Computed values

With r²SCAN, we obtain for As at the Zr position (As_Zr) in zirconium dioxide (ZrO₂) in P4₂/nmc a d_NN(As–O) at q = +1 of 1.73 Å, an off-centre displacement of the As atom at charge +1 of 0.00 Å, a d_NN(As–O) at q = -1 of 1.91 Å and an off-centre displacement of the As atom at charge -1 of 0.38 Å.